DFT results

transition-state theory on r2SCAN+rVV10 run on OH-terminated amorphous HfO2 (6.7 OH nm⁻²), reaction O-[C4H12NSi]* + Hf(NEtMe)4 → O-Hf(NEtMe)3* + [C4H12NSi]NEtMe (Hf(NEtMe)4 = tetrakis(ethylmethylamido)hafnium) at a full inhibitor layer of bis(dimethylamino)dimethylsilane (bound by SiMe2(NMe2)2 + H* → SiC4H12N* + C2H7N; 1.7 per nm²), 1.19 nm² cell, gas at 10 Pa (remark: not checked against measurements; a higher saddle may lie on the way; from a constrained structure, not a true saddle; one patch of a glass that a learned potential made; other bonds change too; the true top may be higher; with estimated vibrations) finished: log10 of the net turnover frequency in s⁻¹ at 150 °C, neglecting competing reactions = -16.8, log10 of the net turnover frequency in s⁻¹ at 250 °C, neglecting competing reactions = -14.6, log10 of the net turnover frequency in s⁻¹ at 350 °C, neglecting competing reactions = -13.2
transition-state theory on rev-vdW-DF2//r2SCAN+rVV10 run on clean Cu(111), reaction TiI4 → TiI3* + I* at a full inhibitor layer of butanethiol (bound by BuSH → C4H9S* + ½ H2; 6.1 per nm²), 1.48 nm² cell, gas at 10 Pa (remark: not checked against measurements; a surface atom is drawn up, over an unknown barrier; from a constrained structure, not a true saddle; its electronic state is in doubt; the final products' energy is unknown; with estimated vibrations) finished: log10 of the net turnover frequency in s⁻¹ at 250 °C, neglecting competing reactions = -24.7, log10 of the net turnover frequency in s⁻¹ at 400 °C, neglecting competing reactions = -19.4, log10 of the net turnover frequency in s⁻¹ at 550 °C, neglecting competing reactions = -15.9
transition-state theory on HSE06-D3(BJ)//r2SCAN+rVV10 run on methylated a-SiO2 (SiOCH model) with 2.8 Si-CH3 and 1.4 OH per nm², reaction O-H* + Ir(MeCp)(chd) → O-Ir(chd)* + MeCpH (Ir(MeCp)(chd) = (1,3-cyclohexadiene)(methylcyclopentadienyl)iridium) at a full inhibitor layer of (dimethylamino)trimethylsilane (bound by SiMe3(NMe2) + H* → SiC3H9* + C2H7N; 0.7 per nm²), 1.45 nm² cell, gas at 10 Pa (remark: not checked against measurements; one patch of a glass that a learned potential made; the slab may have a lower form; with estimated vibrations) finished: log10 of the net turnover frequency in s⁻¹ at 150 °C, neglecting competing reactions = -17.0, log10 of the net turnover frequency in s⁻¹ at 250 °C, neglecting competing reactions = -13.2, log10 of the net turnover frequency in s⁻¹ at 350 °C, neglecting competing reactions = -11.1